DFT results

With r2SCAN+rVV10//rev-vdW-DF2, we obtain for the reaction Rh(CH2CHCH2)3(g) + 3/2 CH3CH(CH3)OH(g) → Rh(s) + 3/2 CH3C(CH3)O(g) + 3 CH3CHCH2(g) (remark: this method missed its lab check, putting depositions too far uphill) an electronic reaction energy of -0.70 eV, a reaction free energy with each gas at 1 bar (200 °C) of -2.76 eV, a reaction free energy with each gas at 1 bar (300 °C) of -3.16 eV and a reaction free energy with each gas at 1 bar (400 °C) of -3.55 eV.